Simulation summary

carbonyl sulfide (space group R3m) by HSE06+D3 => theoretical VBM–CBM gap 6.18 eV
Sn3Ge4Si3 (space group Imm2) by DFT (r2SCAN) => a-axis length 4.152 Å, cell parameter along the b axis 4.153 Å, lattice parameter c 29.44 Å, mass per unit volume 4.782 g/cc, average nearest-neighbor distance 2.527 Å
ScCuV2O7 (space group C2) by DFT (PBEsol) (remark: doubtful: it relaxed to a cell whose proportions differ from the given one's by over 8%) => theoretical smallest valence-to-conduction band gap at the same k-point 0.743 eV
SnGe₁₂C₃ (space group Pm) by DFT (r2SCAN) => average C-site bond length (4 nearest neighbors) 2.113 Å
MnPt₃O₆ (space group Cmmm) by hybrid DFT (HSE06) (remark: not the ground state) => theoretical VBM–CBM gap 1.25 eV
Cr₄Cd₂CAs (space group P3̄m1) by DFT (PBEsol) (remark: not the ground state; doubtful) => theoretical VBM–CBM gap 0.00 eV
Ti₂Al₂WRu₃ (space group P4mm) by DFT (r2SCAN) => elastic stiffness coefficient c33 272.9 GPa, elastic stiffness coefficient c44 92.84 GPa, isotropic Poisson ratio (VRH) 0.324, longitudinal sound velocity v_l (polycrystalline) 5.969 km/s, aggregate shear-wave velocity V_S 3.044 km/s, Θ_D (elastic) 418.1 K
AgSnBi₂Te₄ (space group P2/m) by hybrid DFT (HSE06) (remark: doubtful: it includes the strain energy of another functional's geometry) => ΔH_f -0.16 eV/atom
Fe₆TlGe (space group P4/mmm) by DFT (PBEsol) => ΔH_f 0.13 eV/atom
Cd₂Hg₃S₂Se₃ (space group Cm), (100) biaxial strain, ε = -2.4% by DFT (PBEsol) => V/N 26.7 Å³ per atom
V₂IrNi₂Si₄ (space group P3m1), under uniaxial strain of +2% in the [0001] direction by DFT (LDA) => density of states within about 0.2 eV of the Fermi energy 0.753 states/eV per atom, DOS spin polarization near E_F 16.85 %, maximum spin magnetic moment on a single atom 0.387 Bohr magnetons
Nb₃Co₄Ge₄ (space group Immm) by DFT (r2SCAN) => density of states within about 0.4 eV of the Fermi energy 0.622 states/eV per atom, Voigt–Reuss–Hill shear modulus 100.9 GPa, Young's modulus (Voigt–Reuss–Hill average) 260.5 GPa, isotropic Poisson ratio (VRH) 0.291, longitudinal sound velocity v_l (polycrystalline) 6.228 km/s, aggregate shear-wave velocity V_S 3.381 km/s
Sr₂LuRuO₆ (space group P4/mmm) by hybrid DFT (HSE06) (remark: not the ground state) => theoretical VBM–CBM gap 0.00 eV
SnTiPt2Se8 (space group P2/m) by rVV10 => wavenumber of the lowest-lying optical phonon at the Brillouin zone centre (negative if imaginary) -103.9 cm⁻¹
Pb3SiO5 (space group I4/mcm) by hybrid DFT (HSE06) => theoretical VBM–CBM gap 2.72 eV
Au₆InO₈ (space group Fm3̄m) by DFT (r2SCAN) => V/N 16.5 Å³ per atom